Compound, System, Method, Wiberg bond order from Ru to the ligand's carboxyl O, Lowest Wiberg bond order from Ru to oxo, Highest Wiberg bond order from Ru to oxo, Wiberg bond order from Ru to hydroxide, Wiberg bond order from Ru to water
aqueous [RuO2(C2H3O2)(OH)(H2O)], "trigonal bipyramidal, triplet, ligand bound by 1 carboxyl O; ligand, in any protonation state: acetate", ωB97M-V/SMD//B3LYP-D4 with no outer waters, 0.43, 1.46, 1.48, 0.77, 0.27